Within PW91, FeCoB2 in Amm2 is found to have a net magnetic moment of 0.17 μB per atom. HfMoV2O8 in C222 ((2,2) superlattice) was studied in PBEsol, where its net magnetic moment equals 0.29 μB per atom. Within PBE, MnNiSTe in P3m1 (remark: doubtful) is found to have a net magnetic moment of 0.77 μB per atom. MoVTe2Se2 in P3m1 was studied in LDA, where its net magnetic moment equals 0.11 μB per atom. Within PBE, La2MnCoGe2 in P-4m2 (remark: doubtful) is found to have a net magnetic moment of 0.23 μB per atom. EuTl2 in P63/mmc was studied in LAK, where its net magnetic moment equals 2.35 μB per atom. ZrTiCl2F2 in P-6m2 ((1,1) superlattice) was studied in PBE (remark: doubtful), where its net magnetic moment equals 0.30 μB per atom. Fe2CoNiB4 in Pm ((1,1) superlattice) was studied in PBEsol, where its net magnetic moment equals 0.17 μB per atom. A two-dimensional structure of VTeSe (bilayer, parallel stacking, Se over Te) was studied in vdW-DF, where its net magnetic moment equals 0.30 μB per atom. Experimentally, CoPt (tetragonal, P4/mmm) has a saturation moment per atom of 1.18 μB (low temperature). CoPt in P4/nmm ((2,2) superlattice) was studied in PBE, where its net magnetic moment equals 1.07 μB per atom. Experiment gives BiFeO3 (perovskite) a saturation moment per atom of 0.01 μB (in a saturating field, 5 K, weak ferromagnetism of canted antiferromagnet, epitaxial film, SQUID magnetometry). Within revTPSS, BiFeO3 in R3c (remark: not the ground state) is found to have a net magnetic moment of 0.67 μB per atom. FeCo2Mn in P4/mmm was studied in PBE, where its net magnetic moment equals 0.68 μB per atom. FeNiSeTe in P3m1 ((1,1) superlattice) was studied in RPBE, where its net magnetic moment equals 0.57 μB per atom. Co2AgZn in C2/m was studied in WC, where its net magnetic moment equals 0.70 μB per atom. Within LAK, FeMnPdNi in Pmmm is found to have a net magnetic moment of 1.99 μB per atom. Within PBE, MnCoPdNi in Pmmm is found to have a net magnetic moment of 1.43 μB per atom. A two-dimensional structure of VAsBr (two monolayers stacked with a 180° twist, arsenic over hollow sites) was studied in PBE+D3(BJ), where its net magnetic moment equals 0.25 μB per atom. A two-dimensional structure of NiClBr was studied in HSE06, where its net magnetic moment equals 0.67 μB per atom. MnFeCo2Ni2 in P4mm ((1,1) superlattice) was studied in PBEsol (remark: doubtful), where its net magnetic moment equals 0.86 μB per atom. Within PBEsol, Fe2Ni2Co in P4/m ((1,1) superlattice) is found to have a net magnetic moment of 1.59 μB per atom. Mn6AgZnCN in P4mm ((1,1) superlattice) was studied in r2SCAN, where its net magnetic moment equals 1.96 μB per atom. Experiment gives TiCo2Al (L2_1 Heusler, Fm-3m) a saturation moment per atom of 0.185 μB. Within PBE, TiCo2Al in P4/mmm is found to have a net magnetic moment of 0.22 μB per atom. MnCdSn2N2P2 in P3m1 ((1,1) superlattice) was studied in LAK, where its net magnetic moment equals 0.34 μB per atom. Within revPBE, MoRu2Co in P-6m2 is found to have a net magnetic moment of 0.43 μB per atom. Within PBEsol, Ti2NbVCr2N6 in P-3m1 (2 + 2 superlattice) is found to have a net magnetic moment of 0.36 μB per atom. Within r2SCAN, MnFeNi2Ge2 in P-3m1 ((1,1) superlattice) is found to have a net magnetic moment of 1.07 μB per atom. Within LDA+U, a two-dimensional structure of Cr2Se2Te (two monolayers stacked with a 180° twist, tellurium above selenium) is found to have a net magnetic moment of 1.25 μB per atom. Within SCAN, ordered CoGe0.5Si0.5 in P21/m is found to have a net magnetic moment of 0.25 μB per atom. Within r2SCAN, Pd2Fe2CoPtNi2 in Pmmm ((1,1) superlattice) is found to have a net magnetic moment of 1.40 μB per atom. Within vdW-DF-C09, WVSeSTe2 in P3m1 ((1,1) superlattice) is found to have a net magnetic moment of 0.14 μB per atom. As measured, Ni3Fe (Pm-3m) has a saturation moment per atom of 1.2 μB (Cu3Au type, 0 K, ordered state). Within PBE, L12 Ni3Fe in Pm-3m is found to have a net magnetic moment of 1.19 μB per atom. Mn2Fe2Pt2CoNi in Pm ((1,1) superlattice) was studied in PBEsol, where its net magnetic moment equals 1.75 μB per atom.